First-principles data

a-InGaZnO (In:Ga:Zn = 2:1:2), O atom (bonded to 1 Ga and 3 Zn; 3.04 Å from the defect) at an O vacancy holding two H (charge 0; as two H on metals; the missing O was bonded to 1 In, 1 Ga and 1 Zn; nearest metals Ga at 1.7 Å, Zn at 2.1 Å, In at 2.2 Å, Zn at 3.4 Å and Ga at 3.5 Å)
functional: r2SCAN
remark: not checked against measurements; a learned potential made the glass; with the core hole its sign may differ
initial-state O 1s binding-energy shift (relative to its element's mean in the defect-free film): 0.61 eV
initial-state O 1s binding-energy shift (relative to the same atom without the defect): 0.10 eV

amorphous oxide of Ga and Zn in the atomic ratio 1:1, O atom (bonded to 4 Zn; 3.14 Å from the defect) at an O vacancy (charge 0; the missing O was bonded to 2 Ga and 2 Zn; nearest metals Ga at 1.2 Å, Ga at 1.6 Å, Zn at 2.4 Å, Zn at 2.4 Å and Zn at 3.4 Å)
functional: r2SCAN
remark: not checked against measurements; a learned potential made the glass; with the core hole its sign may differ
initial-state O 1s binding-energy shift (relative to its element's mean in the defect-free film): -0.04 eV
initial-state O 1s binding-energy shift (relative to the same atom without the defect): 0.12 eV

amorphous oxide of Ga and Zn in the atomic ratio 5:1, O atom (bonded to 3 Ga; 3.92 Å from the defect) at interstitial H (charge +1; as a hydroxyl; nearest metals Ga at 2.4 Å, Ga at 2.4 Å, Ga at 2.8 Å, Ga at 3.0 Å and Ga at 3.1 Å)
functional: r2SCAN
remark: not checked against measurements; a learned potential made the glass; without the cell's charged background, about 0.2 eV higher per unit of positive charge; with the core hole its sign may differ
initial-state O 1s binding-energy shift (relative to its element's mean in the defect-free film): 0.12 eV
initial-state O 1s binding-energy shift (relative to the same atom without the defect): 0.08 eV

a-InGaZnO (In:Ga:Zn = 4:1:1), O atom (bonded to 3 In and 1 Ga; 3.34 Å from the defect) at an O vacancy holding two H (charge +2; as one H on metal and a hydroxyl; the missing O was bonded to 3 In and 1 Zn; nearest metals In at 2.1 Å, In at 2.3 Å, Zn at 2.3 Å, In at 2.6 Å and Ga at 3.3 Å)
functional: r2SCAN
remark: not checked against measurements; a learned potential made the glass; without the cell's charged background, about 0.2 eV higher per unit of positive charge; with the core hole its sign may differ
initial-state O 1s binding-energy shift (relative to its element's mean in the defect-free film): -0.17 eV
initial-state O 1s binding-energy shift (relative to the same atom without the defect): 0.17 eV

amorphous oxide of In and Zn in the atomic ratio 1:2, O atom (bonded to 2 In and 2 Zn; 2.58 Å from the defect) at interstitial H (charge -1; as H on metal; nearest metals Zn at 1.7 Å, Zn at 2.0 Å, In at 2.0 Å, In at 2.8 Å and Zn at 3.3 Å)
functional: r2SCAN
remark: not checked against measurements; a learned potential made the glass; it may ionize in a larger cell; usually not the lowest form at this charge; without the cell's charged background, about 0.2 eV higher per unit of positive charge; with the core hole its sign may differ
initial-state O 1s binding-energy shift (relative to its element's mean in the defect-free film): -0.33 eV
initial-state O 1s binding-energy shift (relative to the same atom without the defect): -0.25 eV

a-InGaZnO (In:Ga:Zn = 1:3:6), O atom (neighbours Zn at 1.85 Å (which has 3 O), Zn at 2.03 Å (4 O), Zn at 2.07 Å (4 O), In at 2.18 Å (5 O)), pristine, quenched model 8
functional: r2SCAN
remark: not checked against measurements; a learned potential made the glass
initial-state O 1s binding-energy shift (relative to its element's mean in the defect-free film): 0.08 eV

a-InGaZnO (In:Ga:Zn = 5:1:6), O atom (bonded to 3 In and 1 Zn; 2.99 Å from the defect) at an O vacancy with one H 2.7 Å away (charge -1; as H on metal; the missing O was bonded to 1 In, 1 Ga and 1 Zn; the metals nearest to the vacant site are Ga at 1.6 Å, Zn at 1.7 Å, In at 2.3 Å, Zn at 3.2 Å and Zn at 3.7 Å)
functional: r2SCAN
remark: not checked against measurements; a learned potential made the glass; it may ionize in a larger cell; metals trap two of the electrons, and in HSE06 such forms are almost never as stable as charge +1; without the cell's charged background, about 0.2 eV higher per unit of positive charge; with the core hole its sign may differ
initial-state O 1s binding-energy shift (relative to its element's mean in the defect-free film): -0.55 eV
initial-state O 1s binding-energy shift (relative to the same atom without the defect): -0.10 eV

amorphous oxide of Ga and Zn in the atomic ratio 2:1, O atom (bonded to 2 Ga and 2 Zn; 3.64 Å from the defect) at interstitial H (charge -1; as a hydroxyl; nearest metals Ga at 2.5 Å, Zn at 2.5 Å, Ga at 2.5 Å, Ga at 2.7 Å and Ga at 2.8 Å)
functional: r2SCAN
remark: not checked against measurements; a learned potential made the glass; metals trap two of the electrons; without the cell's charged background, about 0.2 eV higher per unit of positive charge; with the core hole its sign may differ
initial-state O 1s binding-energy shift (relative to its element's mean in the defect-free film): 0.56 eV
initial-state O 1s binding-energy shift (relative to the same atom without the defect): -0.09 eV